{"formula": "Ag3LiRb4F12", "sg": "Im-3m", "xc": "r2SCAN", "average volume of rubidium atoms by Bader partitioning [Å³]": 24.1, "average volume of lithium atoms by Bader partitioning [Å³]": 3.5, "average volume of silver atoms by Bader partitioning [Å³]": 13.2, "average volume of fluorine atoms by Bader partitioning [Å³]": 14.7}
{"formula": "Na2CaIrCl8", "sg": "P2/m", "xc": "r2SCAN+rVV10", "average volume of sodium atoms by Bader partitioning [Å³]": 9.1, "average volume of calcium atoms by Bader partitioning [Å³]": 13.7, "average volume of iridium atoms by Bader partitioning [Å³]": 14.1, "average volume of chlorine atoms by Bader partitioning [Å³]": 31.2}